| Formula | System | Theory | Remark | Result |
|---|---|---|---|---|
| acid dissociation [Ru(NH3)3(H2O)3]²⁺ ⇌ [Ru(NH3)3(OH)(H2O)2]⁺ + H⁺ in water | - | r2SCAN-D4/SMD//B3LYP-D4 with no outer waters and a literature proton hydration energy | the same calculation in ωB97M-V/SMD missed its lab check; the method's mean absolute error on like measurements is 4.0 log units | negative base-10 logarithm of the acid dissociation constant at 25 °C 13.8 |
| a-Al2O3 with a surface OH coverage of 7.2 per nm² | reaction O-H* + MoOCl4 → O-MoOCl3* + HCl at a full inhibitor layer of butylphosphonic acid (bound by BuPO3H2 + OH* → PC4H10O3* + H2O; 5.4 per nm²), 1.11 nm² cell, gas at 10 Pa | transition-state theory on r2SCAN+rVV10 | not checked against measurements; from a constrained structure, not a true saddle; one patch of a glass that a learned potential made; the reference layer relaxed to a lower form; the slab has a lower form; with estimated vibrations | log10(A / s⁻¹) for the reaction from the adsorbed state at 400 °C 12.3; log k (base 10, k in s⁻¹) for the surface reaction from the adsorbed state at 400 °C -54.1 |
| gaseous Ga(OH2) | name: aquagallium | ωB97M-V without VV10//ωB97X-D3(BJ) | not checked against measurements | orientationally averaged static electronic polarizability 11.5 Å³ |
| uncovered (0001) face of ruthenium | C atom (bonded to 2 H and C, and to 2 Ru of the surface; one of 2 alike) of intact adsorbed C2H4, coverage 0.99 per nm² | r2SCAN ΔSCF on r2SCAN+rVV10 geometries | - | E_B(C 1s) (E_F = 0, calibrated to one experimental line) 284.29 eV |
| the reaction MoF6(g) + 3/4 Si2H6(g) → Mo(s) + 3/2 SiF4(g) + 9/4 H2(g) | - | optB88-vdW//rev-vdW-DF2 | this method missed its lab check, putting depositions too far uphill | reaction energy (electronic) -6.26 eV; Gibbs reaction energy at 200 °C, all gases at 1 bar each -7.30 eV; Gibbs reaction energy at 300 °C, all gases at 1 bar each -7.50 eV; Gibbs reaction energy at 400 °C, all gases at 1 bar each -7.70 eV |
| gas-phase silyl group transfer between WO2Cl2 and SiH4 producing WO2(SiH3)Cl and HCl | - | ωB97M-V//ωB97X-D3(BJ) | not checked against measurements | Δ‡H at 298 K (singlet PES, referenced to separated reactants) 172.3 kJ mol⁻¹ |
| an interstitial N2 molecule in amorphous In-Ga-Zn oxide (In:Ga:Zn = 2:3:1) | mean over sites beside voids, Fermi level at the conduction band minimum, against N2 gas | HISS | a learned potential made the glass; not checked against measurements; without dispersion | E_f (q = 0) 1.24 eV |
| wz-Al0.75Sc0.25N with Si and compensating vacancies on 6.25% and 2.08% of the cation lattice sites, respectively | (0001) film at -1% biaxial strain, one quasi-random Al32Sc12Si3N48 cell | DFT-r2SCAN | not checked against measurements | stiffened longitudinal acoustic velocity along c 9.44 km/s |
| (11-23) twin boundary in WC-type WC | - | PBEsol + Landauer transport | the same calculation in r2SCAN missed its lab check on pure metals' clean boundaries | ASR (area-specific resistance) 8.93 fΩ m²; average reflection probability R 72.2 %; specific Landauer conductance (per unit area) 0.08083 ×10¹⁵ S/m² |
| Co-doped monoclinic HfO2 (P21/c) with Co on 9.38% of cation sites and charge-compensating vacancies on 4.69% of O sites | stress-free, one quasi-random Hf29Co3O61 cell | DFT-HSE06 | not checked against measurements | calculated VBM–CBM gap (counting any defect levels) 4.32 eV |
| (101) surface of α-cristobalite SiO2 with a single-silanol density of 4.9 nm⁻² | etch step (*O)3SiCl + Cl2(g) → (*O)2SiCl2 + *OCl (Cl2 breaking the Si-O back bond), 1.63 nm² cell | r2SCAN+rVV10 | - | new Si-Cl bond length in the product 2.08 Å; new O-Cl bond length in the product 1.69 Å |
| bare W(110) | reaction HfCp(OMe)3 → C8H13HfO3* + H* (by C-H scission; HfCp(OMe)3 = (cyclopentadienyl)trimethoxohafnium) at a full inhibitor layer of acetic acid (bound by AcOH → C2H3O2* + ½ H2; 7.4 per nm²), 1.48 nm² cell, gas at 10 Pa | transition-state theory on rev-vdW-DF2//r2SCAN+rVV10 | not checked against measurements; assumes that the H is carried off; the inhibitors move aside, over an unknown barrier; with estimated vibrations | log10 of the net turnover frequency in s⁻¹ at 150 °C, neglecting competing reactions -36.0; log10 of the net turnover frequency in s⁻¹ at 250 °C, neglecting competing reactions -30.5; log10 of the net turnover frequency in s⁻¹ at 350 °C, neglecting competing reactions -26.8 |
| the reaction SiH3Cl* → SiH2Cl* + H* on Si-terminated HfSi(210) (axes b < c < a) | - | RPBE//rev-vdW-DF2 | it probably has a faster way to split | forward activation barrier from the adsorbed reactant 0.23 eV; transition-state energy relative to the gas-phase reactant -0.46 eV |
| amorphous InGaZnO4 | Zn atom (bonded to 4 O and 1 H; to 5 O without the defect; 1.75 Å from the defect) at an O vacancy holding one H (charge -1; as H on metal; the missing O was bonded to 1 In, 1 Ga and 1 Zn; nearest metals In at 1.5 Å, Ga at 1.6 Å, Ga at 2.6 Å, Ga at 3.5 Å and Ga at 3.6 Å) | LAK on r2SCAN geometries | such values missed their lab check; a learned potential made the glass; the structure isn't a minimum in HSE06; metals trap two of the electrons, and in HSE06 such forms are almost never as stable as charge +1 | zinc-67 quadrupolar coupling C_Q 7.4 MHz |
| pair of neutral B and Ar atoms in vacuum | lowest electronic state found, relative to the separate atoms | scalar-relativistic Hartree-Fock | not checked against measurements | energy relative to the separated atoms at R = 0.3 Å 969.4 eV; energy relative to the separated atoms at R = 0.35 Å 675.7 eV; energy relative to the separated atoms at R = 0.4 Å 486.2 eV; energy relative to the separated atoms at R = 0.45 Å 361.3 eV; energy relative to the separated atoms at R = 0.5 Å 277.0 eV; energy relative to the separated atoms at R = 0.6 Å 175.6 eV |
| Ir surface vacancy at the fcc Ir (111) surface | in a larger cell of 150 sites, ideal cut | DFT-PBEsol | the same calculation in r2SCAN missed its lab check on pure metals' adatoms | activation energy for migration 2.16 eV |